Co at the Σ5 symmetric tilt grain boundary on the (310) plane with [001] tilt axis in fcc Ir, replacing the most tightly squeezed iridium atom, one solute atom for every 0.94 nm² by r2SCAN (remark: this method missed its lab check) => energy of the segregated solute minus that of the solute on a substitutional site in bulk Ir 0.02 eV